According to PBE+D3(BJ), ZrSSe (space group P3m1, #156) has a hole eff. mass (directional harmonic avg.) of 0.319 m_e, a modulus of rigidity (Hill average) of 27.49 GPa, a Young's modulus (Voigt–Reuss–Hill average) of 66.75 GPa, a single-crystal elastic constant C11 of 125.3 GPa and a single-crystal elastic constant C12 of 25.32 GPa.
At the r2SCAN meta-GGA level, Sr2ScNbO6 (space group I4/m) (+1.5% uniaxial strain along [100]) (remark: doubtful) shows a hole eff. mass (directional harmonic avg.) of 2.031 m_e.